First-principles data

hexagonal CuSn intermetallic in P-6m2, #187; r²SCAN+rVV10; upper edge of the occupied d band -2.55 eV
cubic MgPtSn2 intermetallic in Fm-3m, #225; r²SCAN; upper edge of the occupied d band -1.81 eV
cubic PdSn2 intermetallic in Fm-3m, #225; r²SCAN; upper edge of the occupied d band -2.33 eV
orthorhombic CaMgCu intermetallic in Pnma, #62; r²SCAN; upper edge of the occupied d band -2.78 eV
tetragonal barium platinum silicide (BaPtSi3) in I4mm, #107; r²SCAN+rVV10; upper edge of the occupied d band -2.22 eV
fluorite-type PtSn2 in Fm-3m, #225; r²SCAN; upper edge of the occupied d band -2.46 eV